Within DFT-PBEsol, Zr on the Sr site ($\mathrm{Zr_{Sr}}$) in AgPdSrSi$_2$ (I-4m2) (1 out of 5) is found to have a D(E) averaged from about 0.4 eV below to about 0.4 eV above E$_F$ of 0.400 states/eV per atom.
Within DFT-r2SCAN, Cr on the Zr site ($\mathrm{Cr_{Zr}}$) in ZrS (P4/nmm) (1 out of 16) is found to have a D(E) averaged from about 0.4 eV below to about 0.4 eV above E$_F$ of 0.545 states/eV per atom, a spin polarization near the Fermi level of -0.60 %, a cell spin magnetic moment of 4.072 Bohr magnetons and a largest local spin magnetic moment μ$_{spin}$ of 3.752 Bohr magnetons.
Within HSE12, a neutral Au vacancy (next to 3 In and 6 Sc) in ScAuIn (P-62m) (27-atom cell) is found to have a D(E) averaged from about 0.4 eV below to about 0.4 eV above E$_F$ of 0.248 states/eV per atom.
Fe substituting for Co in Nb2CoSi2 (C2/m) (1 in 6) was studied in HSEsol, where its D(E) averaged from about 0.4 eV below to about 0.4 eV above E$_F$ equals 0.360 states/eV per atom.